r²SCAN run on TiN (titanium nitride) (Fm3̄m), ordered alloy with tantalum at a site fraction x = 1/8 on the titanium sublattice, neutral Ti7TaN8 cell of symmetry Fm-3m, in tension along [100], other stresses relaxed finished: elastic strain energy per atom under a tensile strain of 15% = 216.4 meV/atom, elastic strain energy per atom under a tensile strain of 17.5% = 263.7 meV/atom